Simulation summary

Experimentally, unstrained SiC (4H, P63mc) has a band gap of 3.26 eV (indirect). 4H-SiC (P63mc) (+3% biaxial strain in the (10-10) plane) was studied in MN12-SX, where its computed band gap equals 2.87 eV.

Zr2CN (Pmma) was studied in r²SCAN, where its density of states within about 0.2 eV of the Fermi level equals 0.368 states/eV per atom.

ScAgS₂ (P3m1, #156) was studied in GGA-PBEsol, where its electron effective mass equals 0.82 m_e.

Within GGA-PBEsol, Ir₂Si (P-62m, #189) is found to have a lowest optical phonon at the zone centre (negative if imaginary) of -58.71 cm⁻¹.

Within MACE-MPA-0 (machine-learned potential), Ag2HgGeTeSSe2 (P1) is found to have a volume of 28.3 Å³/atom.

Within r²SCAN, Cu4Al (Cmmm) is found to have a density of states within about 0.2 eV of the Fermi level of 0.308 states/eV per atom, a Drude plasma energy (mean over directions) of 7.795 eV and a resistivity times mean free path, ρλ (mean over directions) of 8.356 10⁻¹⁶ Ω m².

Within r²SCAN, Mg₂Cd₄TeSSe₄ (C2/m, #12) (remark: without LO-TO splitting) is found to have a highest zone-center phonon of 231 cm-1.

Within HSE12s, Ca₄AsSbO (I4mm, #107) (ε_biax = +0.8% in the (100) plane) is found to have a computed smallest direct gap of 2.009 eV.